Computed values

According to DFT (PBEsol), SrY2F8 (C2/m) has an electron effective mass m* of 0.85 m0.

According to r2SCAN+rVV10, the (0 0 1) anti-B-sesquioxide-type Mg3N2 surface (C2/m, no. 12) (film thickness 10.6 Å) (remark: doubtful: it includes the strain energy of another functional's geometry) has a surface formation energy of 2.58 J m⁻².

At the hybrid DFT (HSE06) level, CoPtCu4Al (Pm, no. 6) (remark: doubtful: the cell isn't fully relaxed) shows a heat of formation of -0.18 eV per atom.

At the PET-MAD-S 1.6 (machine-learned potential) level, tin at the indium position (SnIn) (site 1 of 2) in ordered In0.5Al0.5P (Aem2, no. 39) (1/8 substitution) shows a substitutional energy of 0.79 eV.

At the hybrid DFT (HSE06) level, the (1 0 0) LuScO3 surface (Pnma, no. 62) (film thickness 11.3 Å) shows an average distance from each atom to its closest neighbor of 2.065 Å, a slab thickness between the outermost nuclei of 10.03 Å and a separation of the closest pair of atoms of 1.967 Å.

According to DFT (LDA), the (100) surface of AgInGeO4 (I-4) (13.5 Å film) has an electron affinity of 6.49 eV.

At the DFT (r2SCAN) level, the (0 1 0) BiIn3S6 surface (P21/m, no. 11) (film thickness 7.7 Å) shows an average distance from each atom to its closest neighbor of 2.481 Å, a slab thickness between the outermost nuclei of 7.711 Å and a separation of the closest pair of atoms of 2.406 Å.

At the hybrid DFT (HSE06) level, the (1 1 0) Sc3RuAg2 surface (P4/mmm, no. 123) (film thickness 4.6 Å) shows a calculated bandgap of 0.00 eV.

According to DFT (r2SCAN), the (11-20) La3Te2S surface (P-3m1, no. 164) (film thickness 8.6 Å) has a density of states N(E) averaged over approximately EF ± 0.2 eV of 0.669 states/eV per atom.

According to hybrid DFT (HSE06), indium at the tin position (InSn) in PdAuSn4 (P4/mmm, no. 123) (1/16 substitution) has a density of states N(E) averaged over approximately EF ± 0.4 eV of 0.349 states/eV per atom.

At the hybrid DFT (HSE06) level, a neutral Al vacancy in Cu2ZnAlTe4 (I-42m) (32-atom cell) shows a density of states N(E) averaged over approximately EF ± 0.4 eV of 0.455 states/eV per atom.

At the hybrid DFT (HSE06) level, the (0 0 1) CaLa2Pd surface (Pnma, no. 62) (film thickness 9.6 Å) shows a calculated bandgap of 0.00 eV.